Calculated properties

hybrid DFT (HSE06) gives Al1 Ga1 O3 (space group Pm, No. 6) (remark: doubtful: it includes the strain energy of another functional's geometry) an energy of mixing from Al2O3 and Ga2O3 in the R3m structure of 9.262 meV/atom.